La3Bi3O11 (Pn-3) was studied in Meep, on r2SCAN, where its extinction ratio of the wire-grid polariser at a wavelength of 248 nm equals 11.2 dB and its transmission of the wire grid at 248 nm equals 67 %.